First-principles data

film of SrF2(110) (Fm-3m) on AlInN2(100) (Pmc21) [wurtzite (11-20)]
functional: r2SCAN+rVV10
work of separation: 1.05 J/m²
shortest interatomic distance across the interface: 1.78 Å
potential step due to the interface dipole: -2.60 eV